{"formula": "delta-Ni₅Ga₃", "case": "cell chosen so that a < b", "xc": "RPBE + Boltzmann transport", "remark": "the same calculation in r2SCAN missed its lab check", "phonon-limited electrical resistivity along a at 295 K [μΩ-cm]": 14.1, "ρ_b(295 K), phonon-limited [μΩ-cm]": 19.3, "ρ_c(295 K), phonon-limited [μΩ-cm]": 15.7, "orientationally averaged phonon-limited resistivity at 295 K [μΩ-cm]": 16.1}
{"formula": "Ti2Ag", "sg": "I4/mmm", "xc": "RPBE + Boltzmann transport with electron-phonon scattering", "remark": "the same calculation in r2SCAN missed its lab check", "phonon-limited electrical resistivity along a at 295 K [μΩ-cm]": 30.1, "ρ_c(295 K), phonon-limited [μΩ-cm]": 20.7, "295 K lattice-scattering resistivity ρ_ph (harmonic mean over the three principal axes) [μΩ-cm]": 26.1, "electron mean free path λ at 295 K, from the ρλ product and the phonon-limited resistivity [nm]": 5.46}
{"formula": "tetragonal PtCd", "sg": "P4/mmm", "xc": "RPBE + Boltzmann transport", "remark": "the same calculation in r2SCAN missed its lab check", "phonon-limited electrical resistivity along a at 295 K [μΩ-cm]": 5.56, "ρ_c(295 K), phonon-limited [μΩ-cm]": 3.20, "orientationally averaged phonon-limited resistivity at 295 K [μΩ-cm]": 4.46}